Computed values

Crystal & Space group & System & Functional & Remark & Result \\
\hline
TiWS$_2$Se$_2$ & P3m1, #156 & - & RPA@r2SCAN & - & formation energy from the elements -1.0 eV/atom \\
Ta2Pd3Au4 & C2/m & - & r2SCAN meta-GGA & - & formation energy from the elements -0.2 eV/atom \\
Pt$_7$Cr & I4/mmm, #139 & +1.5% uniaxial strain along [001] & DFT (PBEsol) & doubtful & total magnetic moment per atom 0.3 μ_B/atom \\
Ta2Pd2AlIn & P-4m2 & - & r2SCAN+rVV10 & doubtful & harmonic mean of the directional hole effective masses 0.154 m₀ \\
HgLiNaTe$_2$ & I$\bar{4}$m2, #119 & - & DFT (PBEsol) & doubtful: the cell is unstable against strain in DFT & C$_{11}$ 49.79 GPa; C$_{12}$ 6.84 GPa; C$_{13}$ 12.33 GPa; C$_{33}$ 54.52 GPa; C$_{44}$ -11.74 GPa \\
ZnSnPb$_2$S$_4$ & Pm, #6 & at 4 GPa & PET-OMAD-S (machine-learned potential) & - & average volume per atom 24 Å³/atom \\
VLaSrO$_4$ & I4mm, #107 & - & BLYP & - & D(E) averaged from about 0.4 eV below to about 0.4 eV above E$_F$ 0.292 states/eV per atom; spin polarisation near the Fermi level 83.15 %; largest on-site spin moment 1.645 μ_B \\
YV2Ru3 & P4/mmm & on the lattice of YNb2Ru3 & DFT (PBEsol) & - & D(E) averaged from about 0.2 eV below to about 0.2 eV above E$_F$ 0.995 states/eV per atom \\
VSn3S7Se & P3m1 & - & HSE12s & - & largest on-site spin moment 1.342 μ_B \\
Ga$_4$NiLa$_2$Ge$_2$ & I4/mmm, #139 & - & DFT (PBEsol) & - & D(E) averaged from about 0.2 eV below to about 0.2 eV above E$_F$ 0.466 states/eV per atom \\
FePbIn$_2$Cl$_6$ & R$\bar{3}$, #148 & - & r2SCAN meta-GGA & - & total magnetic moment per atom 0.4 μ_B/atom \\
Ni$_4$PtPd$_2$Fe & Pmmm, #47 & - & v2-sregTM & - & total magnetic moment per atom 0.9 μ_B/atom \\